{"formula": "La₂Ir(101̄0) surface", "sg": "P3̄m1", "case": "7.3 Å film", "xc": "r2SCAN", "mean distance to the nearest neighbour [Å]": 2.753, "distance between the film's outermost nuclei [Å]": 5.402, "shortest distance between two atoms [Å]": 2.708}
{"formula": "Rb₁₀CuAuO₄Te₂", "sg": "I4/mmm", "xc": "HSE06", "theoretical band gap [eV]": 2.3}
{"formula": "IrCoRhAl₄", "sg": "Amm2", "xc": "vdW-DF3-opt2", "density of states within about 0.4 eV of the Fermi level [states/eV per atom]": 0.417}
{"formula": "W3ReS4Se4", "sg": "Pmm2", "xc": "r2SCAN+D3(BJ)", "lattice constant a [Å]": 3.252, "lattice constant b [Å]": 12.65, "lattice constant c [Å]": 5.612}
{"formula": "ordered Hg₀.₁₂₅Zn₀.₈₇₅S₀.₅Te₀.₅", "sg": "P3m1", "case": "point defect P_{Te} (site 4 of 4), 1 in 12", "xc": "MS-B86bl", "remark": "doubtful", "net spin moment of the cell [μB]": 0.311, "largest spin moment on one atom [μB]": 0.051}
{"formula": "ordered Hf₀.₇₅Zr₀.₂₅Se₃", "sg": "Cm", "xc": "HSE06+D3", "mean distance from Hf to its 8 nearest neighbours [Å]": 2.747, "mean distance from Zr to its 8 nearest neighbours [Å]": 2.764}
{"formula": "HfNb2Se6", "sg": "C2/m", "case": "sheet, 1 layer", "xc": "HSE06+D3(BJ)", "work function [eV]": 5.3}
{"formula": "Pt₃Ag₂(0001) surface", "sg": "P3̄m1", "case": "11.8 Å film", "xc": "HSE06", "remark": "doubtful: it includes the strain energy of another functional's geometry", "surface energy [J/m2]": 1.0}